Simulation summary

crystal, space group, case, method, remark, surface energy γ [J/m^2]
(0001) AgMg3 surface, "P63/mmc, hexagonal", 9.7-Å-thick slab, SevenNet-l3i5 (machine-learned potential), -, 0.5
(001) Au4Ti surface, "I4/m, tetragonal", 5.9-Å-thick slab, PET-OMat-S (machine-learned potential), -, 1.4
Zr3Te2S, R32, "(10-10) surface, 5.5 Å film", r²SCAN+SOC, doubtful: it includes the strain energy of another functional's geometry, 1.0
Pb2SeTe, R-3m, "(11-20) surface, 4.4 Å film", PET-OMAD-S (machine-learned potential), -, 0.3